Simulation summary

AsCuSr in P6₃/mmc, #194 | PET-OMAD-S (machine-learned potential) | E_f -0.81 eV atom⁻¹
AuBa₂Co in R3m, #160, on the lattice of Ba2IrAu | DFT-PBEsol | calculated bandgap 0.00 eV
PdScSn in P6̄2m, #189, +1% uniaxial strain along [0001] | DFT-PBEsol | average volume per atom 19.0 Å^3/atom
Ag₅Pt in C2/m, #12 | SevenNet-0 (machine-learned potential) | average volume per atom 17.6 Å^3/atom
TiSn3S2Se4Te2 in P3m1 | rev-vdW-DF2 | average volume per atom 24.6 Å^3/atom
Mo₃Se₄ in R3̄m, #166, on the lattice of Bi3Se4 | r2SCAN+rVV10 | mean NN distance 2.612 Å | average distance from the Mo site to its 6 nearest neighbors 2.641 Å
Co₃FeMnNi₃ in Cccm, #66, +2% biaxial strain in the (001) plane | DFT-r2SCAN | lattice parameter a 7.028 Å | b lattice parameter 7.369 Å | unit cell dimension c 6.959 Å | density 8.544 g/cm^3 | mean NN distance 2.471 Å | minimum first-shell distance around Fe 2.466 Å
Co₂GaNi in P4/mmm, #123 | DFT (LDA) | total magnetic moment per atom 0.66 μ_B/atom
Au₃GaSr in P4/nmm, #129 | DFT-PBEsol | average volume per atom 21.6 Å^3/atom
Na₂PS₂ScSe₂ in P2/m, #10 | PET-MAD-S 1.6 (machine-learned potential) | E_f -1.17 eV atom⁻¹
BaKMo₆Se₆ in P6̄, #174 | PET-OMAD-S (machine-learned potential) | K0 44 GPa
Au₄Ta₇Ti in I4mm, #107 | PET-OMat-S (machine-learned potential) | wavenumber of the lowest-lying optical phonon at the Brillouin zone centre (negative if imaginary) 50.96 cm⁻¹
BiCu₃S₄ in P4̄3m, #215 | DFT-r2SCAN | density 5.415 g/cm^3 | mean NN distance 2.330 Å | lattice parameter a 5.450 Å | average distance from the Bi site to its 4 nearest neighbors 2.595 Å
CuH₄Sr in I4/mcm, #140 | DFT (LDA) | density of electronic states g(E) within roughly 0.4 eV on either side of the Fermi level 0.300 states/eV per atom
HgF in I4/mmm | GW (G0W0@r2SCAN) | calculated bandgap 3.60 eV
ordered CuIn₀.₅Al₀.₅S₁.₅Te₀.₂₅Se₀.₂₅ in P1, #1, at 0.5 GPa | DFT-PBEsol | electron band mass 0.12 mₑ